Q: What does PBEsol give for hexagonal SrGeO₃ with 4H stacking (stress-free) (remark: not checked against measurements; the 4H hexagonal cell's phonons weren't tested)?
A: The relative energy (perovskite = 0) is 61.0 meV per formula unit.

Q: What does HSE06 on r2SCAN+rVV10 geometries give for hexagonal NdLuO₃ with 4H stacking (stress-free) (remark: not checked against measurements; the 4H hexagonal cell is probably only metastable; the 4H hexagonal cell is partly reconstructed; the 4H hexagonal cell's phonons weren't tested)?
A: The relative energy (perovskite = 0) is 514.1 meV per formula unit.

Q: What does HSE06 on r2SCAN+rVV10 geometries give for ilmenite-type GdAlO3 (stress-free) (remark: not checked against measurements; the ilmenite-type cell's phonons weren't tested)?
A: The relative energy (perovskite = 0) is 1022.8 meV per formula unit.

Task: estimate the r2SCAN+rVV10 result for 4H hexagonal LaGaO3 (stress-free) (remark: not checked against measurements; the 4H hexagonal cell's phonons weren't tested).
Answer: relative energy (perovskite = 0) 428.5 meV per formula unit

Task: estimate the HSE06 on r2SCAN+rVV10 geometries result for SrSnO₃ crystallized as a defect pyrochlore (stress-free) (remark: not checked against measurements; the defect-pyrochlore cell's phonons weren't tested).
Answer: relative energy (perovskite = 0) 1288.8 meV per formula unit

Q: What does HSE06 on r2SCAN+rVV10 geometries give for CaTiO₃ crystallized as a defect pyrochlore (stress-free) (remark: not checked against measurements; the defect-pyrochlore cell's phonons weren't tested)?
A: The relative energy (perovskite = 0) is 1838.2 meV per formula unit.

Q: What does PBEsol give for the ilmenite phase of NdGaO₃ (stress-free) (remark: not checked against measurements; the ilmenite-type cell's phonons weren't tested)?
A: The relative energy (perovskite = 0) is 953.4 meV per formula unit.

Q: What does r2SCAN+rVV10 give for the ilmenite phase of RbTaO₃ (stress-free) (remark: not checked against measurements; the ilmenite-type cell's phonons weren't tested)?
A: The relative energy (perovskite = 0) is 56.5 meV per formula unit.

Task: estimate the LDA result for the ilmenite phase of CaHfO₃ (stress-free) (remark: not checked against measurements; the ilmenite-type cell's phonons weren't tested).
Answer: relative energy (perovskite = 0) 164.9 meV per formula unit

Q: What does PBEsol give for hexagonal CdHfO₃ with 4H stacking (stress-free) (remark: not checked against measurements; the 4H hexagonal cell's phonons weren't tested)?
A: The relative energy (perovskite = 0) is 309.7 meV per formula unit.

Task: estimate the PBEsol result for 4H hexagonal PrAlO3 (stress-free) (remark: not checked against measurements; the 4H hexagonal cell's phonons weren't tested).
Answer: relative energy (perovskite = 0) 452.9 meV per formula unit

Q: What does HSE06 on r2SCAN+rVV10 geometries give for hexagonal LaErO₃ with 4H stacking (stress-free) (remark: not checked against measurements; the 4H hexagonal cell is probably only metastable; the 4H hexagonal cell is partly reconstructed; the 4H hexagonal cell's phonons weren't tested)?
A: The relative energy (perovskite = 0) is 386.1 meV per formula unit.